r²SCAN run on Ni9ZnP2 in P4/mmm finished: stiffness matrix element C33 = 297.2 GPa, stiffness matrix element C44 = 102.6 GPa, Voigt-Reuss-Hill Poisson ratio ν_VRH = 0.326, vL (polycrystal) = 6.190 km/s, shear sound speed (polycrystalline) = 3.147 km/s, elastic Debye temperature θD = 479.2 K
HSE06 run on Mo4VN4 in I4/m (remark: doubtful: it includes the strain energy of another functional's geometry) finished: E_f = -0.4 eV/atom
r²SCAN run on Cr2TaMoC4 in Pmm2, Pmm2 order with 44% unlike pairs finished: near-Fermi-level density of states (DOS, window half-width ≈ 0.4 eV) = 0.475 states/eV per atom
SevenNet-0 (machine-learned potential) run on Sr3Zn4Si2 in C2/m finished: V/N = 25 A^3/atom
PBEsol run on CeNi2P2 in I4/mmm, -0.8% biaxial strain in the (100) plane finished: V/N = 14 A^3/atom
PBEsol run on BeZn2SSe2 in Imm2 finished: lattice constant a = 3.777 Å, lattice constant b = 3.798 Å, lattice parameter c = 16.27 Å, density = 4.693 g/cm3, average nearest-neighbor distance ⟨dNN⟩ = 2.293 Å
PBEsol run on AlGaN2 in R-3m finished: computed bandgap = 2.3 eV
MS2 run on NiAs-type AlAs in P63/mmc finished: near-Fermi-level density of states (DOS, window half-width ≈ 0.2 eV) = 0.173 states/eV per atom, Fermi-surface average of vF = 7.088 10⁵ m/s
HSE06+D3 run on C5H6N4S in P2_1 finished: V/N = 11 A^3/atom
HSE06 run on Ti2ZrMoSe8 in P2/m finished: computed bandgap = 0.0 eV
PBEsol run on Pd3PtTe6 in R3m finished: V/N = 23 A^3/atom
LDA run on lithium azide (LiN3) in R-3m, +3.38% shear strain between [0001] and [1-100] finished: computed lowest direct band-gap energy E_dir = 3.968 eV
MACE-MPA-0 (machine-learned potential) run on K2CP2 in C2/m (remark: without LO-TO splitting) finished: highest-frequency Γ mode without LO–TO splitting = 1119 cm^-1
r²SCAN run on MgMn2Pt9 in P4/mmm finished: near-Fermi-level density of states (DOS, window half-width ≈ 0.4 eV) = 0.688 states/eV per atom, spin polarization near the Fermi level = 5.91 %, largest local spin magnetic moment μ_spin = 4.053 μ_B
r²SCAN run on Sc3InN4 in C2/c, -1.5% biaxial strain in the (001) plane finished: computed bandgap = 1.4 eV
LDA run on Ba2Pt4GeSb3 in P-4m2 (remark: doubtful) finished: near-Fermi-level density of states (DOS, window half-width ≈ 0.2 eV) = 0.566 states/eV per atom